Calculations on Pm$_{2}$Be$_{2}$GeO$_{7}$ in P$\bar{4}$2$_{1}$m, tetragonal with r2SCAN meta-GGA (remark: 4f levels left out) yield an E_above_hull of 0.0 meV atom⁻¹ and a mass density of 5.91 g/cc.
Calculations on BiCo$_{3}$O$_{8}$ in P2$_{1}$, monoclinic with r²SCAN+U yield a separation of the two highest valence bands in the VBM spin channel of 0.01 eV.
Calculations on ScZnGaGe in Pmmm, orthorhombic with r2SCAN meta-GGA yield a resistivity × MFP, worst axis of 10.8 ×10⁻¹⁶ Ω m².
Calculations on Mg$_{4}$Pt$_{15}$Al in P4/mmm, tetragonal with r2SCAN meta-GGA yield a L* value of 84, a CIELAB a* (+ red, − green) of -3, a b* (CIELAB color) of -1 and a CIELAB chroma of 4.
Calculations on CdMnPoO$_{6}$ in P$\bar{3}$1c, trigonal with HSE06 hybrid DFT yield a calculated lowest direct bandgap of 2.56 eV and a calculated band gap including spin-orbit coupling of 2.57 eV.
With r2SCAN meta-GGA, we obtain for La$_{6}$AuIn$_{5}$ in Immm, orthorhombic an avg. Bader vol. (La) of 25.9 Å³, an avg. Bader vol. (Au) of 33.4 Å³ and an avg. Bader vol. (In) of 35.3 Å³.
Calculations on Hg4CdF10 in I4/m with r2SCAN meta-GGA yield a Hg 5d PDOS per atom integrated over occupied states of 9.9, a VBM-referenced center of mass of the occupied Hg 5d partial DOS of -3.23 eV, a Cd 4d PDOS per atom integrated over occupied states of 10, a VBM-referenced center of mass of the occupied Cd 4d partial DOS of -5.01 eV, a F 2p PDOS per atom integrated over occupied states of 5.7 and a VBM-referenced center of mass of the occupied F 2p partial DOS of -2.08 eV.
With r2SCAN meta-GGA, we obtain for Y$_{6}$Co$_{2}$Ag in Immm, orthorhombic a distance between nearest cobalt atoms of 2.18 Å, an Y–Co nearest-neighbor distance of 2.76 Å and an Y–Ag nearest-neighbor distance of 3.05 Å.
With r2SCAN meta-GGA, we obtain for Fr$_{2}$EuF$_{4}$ in I4/mmm, tetragonal a Eu 5d PDOS per atom integrated over occupied states of 0.8, a europium 5d band centre (filled states only, Fermi level at zero) of -8.00 eV, a Eu 4f PDOS per atom integrated over occupied states of 6.8, a europium 4f band centre (filled states only, Fermi level at zero) of -0.15 eV, a F 2p PDOS per atom integrated over occupied states of 5.7 and a fluorine 2p band centre (filled states only, Fermi level at zero) of -7.02 eV.
Calculations on Y$_{2}$FeGaC in P4/mmm, tetragonal with r2SCAN meta-GGA yield a calculated bandgap energy of 0.00 eV.
Calculations on Rb3SrZn2F9 in P-3m1 with r2SCAN meta-GGA yield an atomic volume of 15.9 Å³ per atom.
With r²SCAN+U, we obtain for Na$_{2}$TlCeI$_{6}$ in R3, rhombohedral an average QTAIM charge of Na of 0.87 e, an average QTAIM charge of Tl of 0.63 e, an average QTAIM charge of Ce of 1.88 e and an average QTAIM charge of I of -0.71 e.